Computed values

crystal & system & functional & E_strain [meV per atom] & average in-plane stress (tensile positive) [N/m] \\
\hline
C & ultrathin sheet, under an in-plane biaxial strain of +1.2% & PBE & 9.452 & 4.664 \\